First-principles data

SrCoRuGe$_2$ (space group I-4m2), neutral point defect V$_{\mathrm{Ge}}$, 25-atom cell / HISS / average DOS within approximately ±0.4 eV of the Fermi level 0.277 states/eV per atom
TiW (space group I4/mmm) / WC / average DOS within approximately ±0.4 eV of the Fermi level 1.348 states/eV per atom
KReCl$_5$F (space group I4mm) / r²SCAN / average DOS within approximately ±0.4 eV of the Fermi level 0.479 states/eV per atom / DOS spin polarization near E$_F$ 99.92 % / highest spin magnetic moment among all atomic sites 1.650 Bohr magnetons
α′-CoFe, point defect Pb$_{\mathrm{Fe}}$, 1 in 16 / LDA / average DOS within approximately ±0.4 eV of the Fermi level 1.049 states/eV per atom / DOS spin polarization near E$_F$ -65.30 % / cell spin magnetic moment 65.53 Bohr magnetons / highest spin magnetic moment among all atomic sites 2.596 Bohr magnetons
ordered Sn$_{0.1875}$Ge$_{0.4375}$Si$_{0.375}$ (space group Cm), point defect Ga$_{\mathrm{Ge}}$ (site 2 of 7), 1 in 14 / r²SCAN+SOC / average DOS within approximately ±0.4 eV of the Fermi level 0.095 states/eV per atom
MgTaPd$_6$ (space group P4/mmm), point defect In$_{\mathrm{Mg}}$, 1 in 4 / rev-vdW-DF2 / average DOS within approximately ±0.4 eV of the Fermi level 0.457 states/eV per atom
Pd4Ag3 (space group Immm) / OFR2 / average DOS within approximately ±0.4 eV of the Fermi level 0.880 states/eV per atom
Mg2AuIn (space group P4/mmm) / LDA / average DOS within approximately ±0.4 eV of the Fermi level 0.346 states/eV per atom
Au$_2$In$_2$BiSb (space group P-4m2), neutral point defect V$_{\mathrm{In}}$ (site 2 of 2), 24-atom cell / PBEsol / average DOS within approximately ±0.4 eV of the Fermi level 0.428 states/eV per atom
LaRh$_2$P$_2$ (space group P4/nmm), neutral point defect V$_{\mathrm{Rh}}$ (5-fold site), 40-atom cell / TASK / average DOS within approximately ±0.4 eV of the Fermi level 0.506 states/eV per atom
Ca3Pd8Au (space group R3m), Zn substituting for Au, 1 in 4 / r²SCAN+SOC / average DOS within approximately ±0.4 eV of the Fermi level 0.521 states/eV per atom
NiSnSb (space group Pmn2$_1$), point defect Pd$_{\mathrm{Ni}}$, 1 in 8 / HSE06 / average DOS within approximately ±0.4 eV of the Fermi level 0.251 states/eV per atom
MgSnIn$_4$Se$_8$ (space group R3m), neutral point defect V$_{\mathrm{Se}}$ (next to 3 In and 1 Sn), 28-atom cell / rev-vdW-DF2 / average DOS within approximately ±0.4 eV of the Fermi level 0.119 states/eV per atom
full-Heusler MnFe$_2$Si / HSE06 (remark: doubtful: the run may have ended in a false, metastable or unconverged electronic or spin state) / average DOS within approximately ±0.4 eV of the Fermi level 0.616 states/eV per atom / DOS spin polarization near E$_F$ -50.44 % / highest spin magnetic moment among all atomic sites 2.885 Bohr magnetons
Co$_6$Pd (space group R-3m) / LDA / average DOS within approximately ±0.4 eV of the Fermi level 1.183 states/eV per atom / DOS spin polarization near E$_F$ -51.25 % / highest spin magnetic moment among all atomic sites 1.673 Bohr magnetons
TiPt$_4$Se$_5$Te$_5$ (space group P3m1) / LDA / average DOS within approximately ±0.4 eV of the Fermi level 0.432 states/eV per atom / highest spin magnetic moment among all atomic sites 0.001 Bohr magnetons